- Li2 Si1 Sr1 Te4 [I-42m, No. 121]: DFT-HSE06 computed energy band gap 1.26 eV
- trirutile CrTa<sub>2</sub>O<sub>6</sub> [P4<sub>2</sub>/mnm, No. 136]: DFT-HSE06 computed energy band gap 0.98 eV